Calculated properties

formula & case & theory & remark & charge state with minimum formation energy at the Al$_{0.25}$Ga$_{0.75}$N VBM [e] & stable charge state at the CBM of Al$_{0.25}$Ga$_{0.75}$N [e] \\
\hline
an N vacancy near the interface of Al2O3 on Al0.25Ga0.75N(0001) & 1.5 Å into the Al0.25Ga0.75N from interface 1, the Ga face, (0001), of Al0.25Ga0.75N against Al2O3, at a site bonded to 1 Al + 3 Ga & TASK & one site in one model; shallow levels aren't counted; the defect moves or rebonds away from this site & 3 & -1 \\
N vacancy near the interface of Si$_{3}$N$_{4}$ on the polar faces of Al$_{0.25}$Ga$_{0.75}$N & 3.7 Å into amorphous Si$_{3}$N$_{4}$ from interface 2 (N face, (000$\bar{1}$), of Al$_{0.25}$Ga$_{0.75}$N), site bonded to 3 Si & DFT-HSE06 & one site in one model; shallow levels aren't counted; includes a wider rearrangement of the stack; the carrier is trapped on other atoms nearby; the defect moves or rebonds away from this site & 3 & -1 \\